Simulation summary

| Compound | Symmetry | System | Functional | Remark | Result |
|---|---|---|---|---|---|
| Ba<sub>2</sub>NiSeO<sub>6</sub> | Fm-3m | - | GGA-PBEsol | not the ground state | energy of formation -1.7 eV/atom |
| Cd3MgSeSTe2 | Pm | - | GGA-PBEsol | - | mean electron mass 0.09 m_e |
| FeIr<sub>7</sub> | Fm-3m | - | r2SCAN+SOC | not the ground state | calculated band gap 0.0 eV |
| Pd<sub>5</sub>AuIn<sub>2</sub> | I4/mmm | - | GGA-PBEsol | - | bulk modulus 170 GPa |
| YAuO<sub>2</sub> | R-3m | - | SCAN+rVV10 | - | energy of formation -2.5 eV/atom |
| VW<sub>2</sub> | C2/m | - | GGA-PBEsol | - | lowest optical phonon at the zone centre (negative if imaginary) 150.5 cm⁻¹ |
| Pb5SSe3Te | I4mm | -1.5% uniaxial strain along [001] | LDA | doubtful: the gap is so narrow that the bands may be crossed or inverted | calculated band gap 0.1 eV |
| kesterite CZTSe | - | -3% uniaxial deformation along [001], cell otherwise fixed | PET-OMAD-S (machine-learned potential) | - | energy relative to the unstrained cell 5.335 meV/atom; uniaxial stress, positive in tension -2.552 GPa |
| GaAlN2 | R-3m | at 4.5 GPa | PET-OMAD-S (machine-learned potential) | - | volume 9 Å³/atom |
| Ag<sub>5</sub>Sn | R32 | - | mBEEF | doubtful: it includes the strain energy of another functional's geometry | energy of formation 0.0 eV/atom |
| InGeTe<sub>3</sub> | R-3 | - | rVV10 | doubtful: the gap is so narrow that the bands may be crossed or inverted | calculated band gap 0.1 eV |
| silicon monotelluride | Cmc2<sub>1</sub> | - | HSE | - | calculated smallest direct gap 1.103 eV |